Crystal; Case; Functional; max Hirshfeld ρ_spin (one NMe2 ligand); Hirshfeld spin population on the acetato ligand
gaseous Hf(NMe2)3(OAc)⁺; doublet, cation of: (acetato)tris(dimethylamido)hafnium; ωB97X-D3(BJ); 0.92; 0.00